Simulation summary

optPBE-vdW predicts that BaTiN₂ (P4/nmm, no. 129) has a computed direct band gap of 0.900 eV.
DFT (PBEsol) gives orthorhombic NbW$_2$Mo$_9$ (Immm) ((010)-plane biaxial strain: -1.5%) (remark: without LO-TO splitting) an ω$_{max}$(Γ) of 271 cm^-1.
OFR2 predicts that Sc3C (R-3m) has an enthalpy of formation of -0.4 eV atom⁻¹.
DFT (r2SCAN) predicts that Ca2Zn3CdSe2Te4 (C2) has a ρ of 4.585 g/cm^3, a nearest-neighbor distance averaged over all atoms of 2.659 Å, an a-axis lattice constant of 6.283 Å, a unit cell dimension b of 19.40 Å, a c-axis lattice parameter of 6.285 Å and a ∠(a, c) of the conventional cell of 91.16 °.